First-principles data

Within MACE-MPA-0 (machine-learned potential), MoNbN₂ (Imm2) is found to have a softest optical mode frequency at q = 0 (negative if unstable) of 153.3 1/cm. Within SevenNet-l3i5 (machine-learned potential), Sc₂YN₃ (Immm) is found to have a softest optical mode frequency at q = 0 (negative if unstable) of 180.4 1/cm. ordered InSb₀.₂₅As₀.₇₅ (P-43m) was studied in PBE (remark: doubtful), where its softest optical mode frequency at q = 0 (negative if unstable) equals 46.41 1/cm. Within MACE-MPA-0 (machine-learned potential), ordered Ta₀.₅Nb₀.₅O₂ (Cmmm) is found to have a softest optical mode frequency at q = 0 (negative if unstable) of 86.35 1/cm. TaBiCa₂O₆ (I4/m) was studied in LDA, where its softest optical mode frequency at q = 0 (negative if unstable) equals -209.1 1/cm. Ag₃Hg (Pm-3m) was studied in PET-OMAD-S (machine-learned potential), where its softest optical mode frequency at q = 0 (negative if unstable) equals 95.16 1/cm. Within PBE, K2NaCl3 (P-3m1) (-2.4% biaxial strain in the (0001) plane) is found to have a softest optical mode frequency at q = 0 (negative if unstable) of 73.84 1/cm, a mean high-frequency relative permittivity of 2.391, a n_avg (long-wavelength limit, mean over directions) of 1.546 and an extraordinary minus ordinary refractive index of 0.010. Within MACE-MPA-0 (machine-learned potential), CuBa₂HgO₄ (P4/mmm) is found to have a softest optical mode frequency at q = 0 (negative if unstable) of 43.88 1/cm. Within PW91, ordered In₀.₅Ga₀.₅P₀.₅As₀.₅ (Pmm2) is found to have a softest optical mode frequency at q = 0 (negative if unstable) of 65.29 1/cm. Within SevenNet-l3i5 (machine-learned potential), ReZrB₄ (P-6m2) is found to have a softest optical mode frequency at q = 0 (negative if unstable) of -117.6 1/cm. KSbO₃ (R-3) was studied in PBEsol, where its softest optical mode frequency at q = 0 (negative if unstable) equals 130.6 1/cm, its mean high-frequency relative permittivity equals 3.232, its n_avg (long-wavelength limit, mean over directions) equals 1.798 and its extraordinary minus ordinary refractive index equals -0.189. Within MACE-MPA-0 (machine-learned potential), ordered In₀.₅Ga₂.₅N₂As (Cm) is found to have a softest optical mode frequency at q = 0 (negative if unstable) of 59.95 1/cm. Within PET-OMAD-S (machine-learned potential), ThCr2Si2-type Pd₂LaAs₂ is found to have a softest optical mode frequency at q = 0 (negative if unstable) of 31.24 1/cm. Within PBEsol, LiSbS2 (Pmmm) is found to have a softest optical mode frequency at q = 0 (negative if unstable) of -80.01 1/cm. Within PBE+D3(BJ), ordered W₀.₅Mo₀.₅S₂ (P-6m2) (ε_[1-100] = -2%, uniaxial) is found to have a softest optical mode frequency at q = 0 (negative if unstable) of 33.03 1/cm, a mean high-frequency relative permittivity of 12.13 and a n_avg (long-wavelength limit, mean over directions) of 3.483. Al2NP (R3m) (-0.75% uniaxial strain along [0001]) was studied in PBE, where its softest optical mode frequency at q = 0 (negative if unstable) equals 151.2 1/cm.